First-principles data

Within r2SCAN meta-GGA, permingeatite (Cu3SbSe4) is found to have a mean phonon frequency (Cu) of 122 cm-1, a mean phonon frequency (Sb) of 129 cm-1 and a mean phonon frequency (Se) of 145 cm-1. Within r²SCAN+U, Mn2Na3O6Sb (#12) is found to have a mean phonon frequency (Na) of 213 cm-1, a mean phonon frequency (Mn) of 192 cm-1, a mean phonon frequency (Sb) of 233 cm-1 and a mean phonon frequency (O) of 410 cm-1. Within r²SCAN+rVV10, Ba2CrS3 (#62) is found to have a mean phonon frequency (Ba) of 88 cm-1, a mean phonon frequency (Cr) of 179 cm-1 and a mean phonon frequency (S) of 194 cm-1. Within r²SCAN+rVV10, CrS8W3 (#187) is found to have a mean phonon frequency (Cr) of 268 cm-1, a mean phonon frequency (W) of 177 cm-1 and a mean phonon frequency (S) of 324 cm-1. Co3TeO8 (R-3m) was studied in r²SCAN+U+rVV10, where its mean phonon frequency (Co) equals 344 cm-1, its mean phonon frequency (Te) equals 240 cm-1 and its mean phonon frequency (O) equals 504 cm-1. Within r²SCAN+rVV10, In2STe3Zn (#1) is found to have a mean phonon frequency (Zn) of 135 cm-1, a mean phonon frequency (In) of 118 cm-1, a mean phonon frequency (Te) of 106 cm-1 and a mean phonon frequency (S) of 233 cm-1. stannite-type Cu2HgSe4Sn was studied in r2SCAN meta-GGA, where its mean phonon frequency (Cu) equals 114 cm-1, its mean phonon frequency (Hg) equals 58 cm-1, its mean phonon frequency (Sn) equals 135 cm-1 and its mean phonon frequency (Se) equals 149 cm-1. GeHfS (#129) was studied in r2SCAN meta-GGA, where its mean phonon frequency equals 196 cm-1, its Debye temperature of the mean phonon frequency equals 376 K, its widest phonon gap equals 0 cm-1, its zero point energy equals 36.4 meV/atom and its isochoric specific heat at 298 K equals 0.243 J/(g K). C-type yttrium sesquioxide was studied in r2SCAN meta-GGA, where its mean phonon frequency (Y) equals 199 cm-1 and its mean phonon frequency (O) equals 402 cm-1. Within r²SCAN+rVV10, In2Te3 (I41md) is found to have a mean phonon frequency (In) of 116 cm-1 and a mean phonon frequency (Te) of 95 cm-1. Within r2SCAN meta-GGA, MoN2 (P63/mmc) is found to have a mean phonon frequency (Mo) of 307 cm-1 and a mean phonon frequency (N) of 668 cm-1. Cs4Bi2CdCl12 (R-3m) was studied in r²SCAN+rVV10, where its mean phonon frequency (Cs) equals 45 cm-1, its mean phonon frequency (Bi) equals 92 cm-1, its mean phonon frequency (Cd) equals 113 cm-1 and its mean phonon frequency (Cl) equals 131 cm-1.